According to ωB97X-D3(BJ), the gas-phase silylation MnCp2 + SiH4 → Mn(SiH3)Cp + CpH (remark: a ground state's spin is unsure) has a d(Mn-C) for the reacting bond of reactant 1 of 2.39 Å, a Mayer bond order (MBO) of the reactive Mn–C bond in the first reactant of 1.41 and an atomic charge of Mn in the first reactant from Hirshfeld population analysis of 0.37 e.